When Zr impurity at the Σ5 (310)[001] symmetric tilt grain boundary in face-centered cubic Rh (one solute atom per 0.91 nm²) is calculated with RPBE (remark: the same calculation in r2SCAN missed its lab check), the lowest segregation energy, referenced to a substitutional site in bulk Rh (negative values favour segregation) is -0.81 eV.